crystal & symmetry & system & functional & remark & result \\
\hline
Ga4TeSe3 & P3m1 & - & r2SCAN+D3(BJ)-ATM & doubtful: it includes the strain energy of another functional's geometry & E_f -0.59 eV atom⁻¹ \\
Hg3SSeTe(11-20) slab & P3m1 & 8.9 Å slab & SevenNet-l3i5 (machine-learned potential) & - & surface energy γ 0.06 J/m² \\
Ni4ZnCdO8 & I-4 & - & PBEsol+U & doubtful: it includes the strain energy of another functional's geometry & ΔE_mix vs. I41/a Ni2ZnO4 and I41/a Ni2CdO4 14.40 meV per atom \\
W4S5Se3 & P1 & Se(S)[0] (site 5 of 5), 24-atom simulation cell & HSE06@PBE & - & calculated widest band gap in the vicinity of the Fermi level 1.301 eV; calculated highest occupied to lowest unoccupied eigenvalue gap 1.301 eV \\
Ca2SnO4 (dicalcium stannate) & Pbam & (100) surface, 8.6 Å slab & r2SCAN & doubtful: it includes the strain energy of another functional's geometry & surface energy γ 1.81 J/m² \\
B2 ScRu(110) slab & - & 4.5 Å slab & r2SCAN & - & mean density of states in a window of roughly ±0.2 eV centred on EF 1.506 states/eV per atom \\
MoSi2C3 & P3m1 & - & PBEsol & - & mean density of states in a window of roughly ±0.4 eV centred on EF 0.267 states/eV per atom \\
orthorhombic magnesium silicon nitride & - & - & LDA & - & V/N 10.4 Å3/atom \\